Calculated properties

1. Y2Rh5P2 in P4/mmm, neutral H interstitial, 36-atom cell, from the pure elements: hybrid DFT (HSE06) (remark: doubtful: it includes the strain energy of another functional's geometry) formation energy -0.10 eV
2. monoclinic InGa6P4As3 in Cm, neutral phosphorus vacancy defect (VP) (site 2 of 4), 42-atom cell, from the pure elements: PET-OMat-S (machine-learned potential) formation energy 3.08 eV
3. trigonal Ga3Al3N4P2 in P3m1, neutral gallium-on-phosphorus antisite defect (GaP) (site 1 of 2), 36-atom cell, from the pure elements: r2SCAN+D3(BJ)-ATM formation energy 1.90 eV
4. SrMg6Au4 in P-6m2, neutral Mg vacancy (12-fold site), 33-atom cell, from the pure elements: hybrid DFT (HSE06) (remark: doubtful: it includes the strain energy of another functional's geometry) formation energy 1.23 eV
5. rhombohedral LaRhCuZn in R3m, neutral copper vacancy defect (VCu), 32-atom cell, from the pure elements: DFT (r2SCAN) formation energy 0.44 eV
6. tetragonal AuGeAs2 in I-42d, neutral arsenic vacancy defect (VAs), 32-atom cell, from the pure elements: DFT (r2SCAN) formation energy 1.48 eV
7. tetragonal Ca2Pd4Ge3Si in P-4m2, neutral germanium-on-calcium antisite defect (GeCa), 30-atom cell, from the pure elements: DFT (r2SCAN) formation energy 3.55 eV
8. tetragonal Pb2Sn2S3Se in P4mm, neutral selenium-on-sulfur antisite defect (SeS) (site 1 of 3), 32-atom cell, from the pure elements: hybrid DFT (HSE06) (remark: doubtful: it includes the strain energy of another functional's geometry) formation energy -0.13 eV
9. triclinic InSnSe3 in P-1, neutral interstitial tin (Sn_i), 30-atom cell, from the pure elements: DFT (r2SCAN) formation energy -0.27 eV
10. cubic Ca3YAu4 in Im-3m, neutral calcium vacancy defect (VCa), 32-atom cell, from the pure elements: BEEF-vdW (remark: doubtful: it includes the strain energy of another functional's geometry) formation energy 1.74 eV
11. trigonal MgCdSe2 in P3m1, neutral cadmium vacancy defect (VCd) (site 1 of 3), 48-atom cell, from the pure elements: r2SCAN+D3(BJ)+SOC (remark: doubtful: it includes the strain energy of another functional's geometry) formation energy 3.96 eV
12. orthorhombic InPb2I5 in Fmmm, neutral lead vacancy defect (VPb), 32-atom cell, from the pure elements: DFT (PBEsol) formation energy 2.72 eV